Calculated properties

formula	method	remark	result
Pbam Bi2Al4O9(100)/C2/m Al2O3(100) interface	r2SCAN+rVV10	-	interfacial work of separation 0.179 J/m2; smallest cross-interface atomic separation 3.08 Å; interface dipole potential step ΔV 0.0300 eV
P63/mmc WS2(0001)/Cmc21 Al4CO4(010) interface	r2SCAN+rVV10	-	interfacial work of separation 0.241 J/m2; smallest cross-interface atomic separation 2.99 Å; interface dipole potential step ΔV 0.0860 eV
P4/nmm ThOS(001)/P21/m HfS3(001) interface	r2SCAN+rVV10	-	interfacial work of separation 0.275 J/m2; smallest cross-interface atomic separation 3.30 Å; interface dipole potential step ΔV 0.152 eV
Fm-3m NdTe(100) on I-42d CuInTe2(110), fit 2	r2SCAN+rVV10	this method failed a lab check: work of separation	interfacial work of separation 0.869 J/m2